We ran LDA on monoclinic (P21/c) ZrO2 with La on 12.5% and Si on 6.25% of cation sites and compensating vacancies on 3.12% of O sites (stress-free, one quasi-random Zr26La4Si2O62 cell) and found that its mean static relative permittivity at constant strain is 20.2, its smallest principal component of the clamped static dielectric tensor is 18.0, its intermediate principal low-frequency dielectric constant at constant strain, ionic plus electronic is 20.3 and its maximum principal value of the clamped static dielectric tensor (constant strain) is 22.3.